rev-vdW-DF2 gives the decomposition of adsorbed SiBrI2 to adsorbed SiBrI and adsorbed I on the silicon-terminated (10-11) face of hexagonal MoSi2 (remark: not checked against measurements; the surface itself rearranges) a reaction energy (each species adsorbed separately) of -0.93 eV.
PBE0-D3(BJ) on r²SCAN+rVV10 geometries gives the reaction Ti-O + HF → Ti-F + H-O of one molecule with one Ti-O bond in glassy TiO2 (local geometry of one bond selected for a low transition state: length 1.88 Å, Ti–O–Ti angles involving it 94° and 131°, 6 O nearest neighbours at the attacked Ti, 3 Ti at the leaving O) (remark: the same calculation in r2SCAN+rVV10 missed its lab check on reaction energies; a learned potential made the glass; other bonds change too; the search is unsure in glasses with a metal; the attacked bond doesn't fully break) a reaction energy (from the free gas and the empty glass, negative if favourable) of -0.32 eV.
HSE06-D3(BJ)//r²SCAN+rVV10 predicts that the reaction N-H* + SiH2I2 → N-SiH2I* + HI on amorphous Si3N4 with 4.3 NH2 and 4.3 NH per nm² (1.16 nm² cell) (remark: not checked against measurements; its edge-sharing tetrahedra may be unusually reactive; one patch of a glass that a learned potential made; the adsorbed by-product has given its proton to another atom; the slab has a lower form) has a reaction energy (from the separated reactants to the adsorbed products) of -1.85 eV and a desorption energy of the gaseous product of 1.42 eV.
rev-vdW-DF2//r²SCAN+rVV10 gives the reaction HexSH → C6H13S* + H* (by S-H scission, on the surface's metal atoms; HexSH = hexanethiol) on bare TiN(100) (1.16 nm² cell) (remark: not checked against measurements) a reaction energy (from the separated reactants to the adsorbed products, with the surface annealed) of -1.33 eV.
RPBE//r²SCAN+rVV10 gives the ligand transfer F* + Hacac → acac* + HF, which hands acac to a top In atom (originally bonded to 6 F) on (01-12) InF3 (surface unit cell of 1.17 nm²) (remark: not checked against measurements; the product has a lower form) a reaction energy (from the separated reactants to the separated products) of 1.20 eV and a desorption energy of the gaseous product of 0.70 eV.
RPBE//rev-vdW-DF2 gives SiH2F* → SiHF* + H* on the Si-terminated CoSi2(111) surface (remark: not checked against measurements) a reaction energy (each species adsorbed separately) of -0.33 eV.
r²SCAN+rVV10//rev-vdW-DF2 gives the reaction chd* → cyclo[CH2CHCHCHCHCH]* + H* on Si-terminated C54-TiSi2(111) (chd: 1,3-cyclohexadiene) (remark: not checked against measurements) a reaction energy (each species adsorbed separately) of 0.22 eV.
optB88-vdW//r²SCAN+rVV10 gives the reaction Ru(C6H6)(chd) → C12H13Ru* + H* (by C-H scission; Ru(C6H6)(chd) = (benzene)(1,3-cyclohexadiene)ruthenium) on amorphous WO3 with 4.1 OH per nm² (a model of tungsten's native oxide) (1.46 nm² cell) (remark: not checked against measurements; one patch of a glass that a learned potential made) a reaction energy (from the separated reactants to the adsorbed products) of -0.18 eV.